At the r2SCAN level, Sc2InAl3N6 in Cm, no. 8 (-1.5% biaxial strain parallel to (001)) shows a hole mass (harmonic mean over directions) of 0.847 m_e, an energy relative to the unstrained cell of 6.535 meV/atom and a mean in-plane stress, positive in tension of -6.725 GPa.